| formula | symmetry | functional | remark | Sc2ZrPt3–Sc2ZrPd3 mixing energy (Immm endmembers as reference) [meV per atom] |
|---|---|---|---|---|
| Sc4Zr2Pd5Pt | C2/m, No. 12 | PET-OMat-S (machine-learned potential) | doubtful: the cell and its end members may not have kept one structure | 5.479 |